Calculated properties

When isolated Ag_ad on Cu(100) (biaxial tension, ε = 3%) is calculated with transition-state theory on r2SCAN+rVV10 (remark: not checked against measurements; the prefactor is assumed, and may be tenfold off), the rate per path of exchange with a surface atom (25 °C) is 0.033 s⁻¹, the rate per path of exchange with a surface atom (100 °C) is 20 s⁻¹, the rate per path of exchange with a surface atom (250 °C) is 31000 s⁻¹ and the rate per path of exchange with a surface atom (400 °C) is 1.8e+06 s⁻¹.